ordinary near-interfacial Si-Si bond in atomistic model 2 of SiO2 on a Si(001) substrate, 1.9 Å into the Si from interface 1, total charge 0, reaction: Si-Si + NH3 → Si-NH2 + H-Si; r2SCAN+rVV10 (remark: one path at one site in one model; an end point may not be fully relaxed; the path dips below its start; not checked against measurements); energy change from the isolated neutral site and gaseous NH3 to the initial state -0.20 eV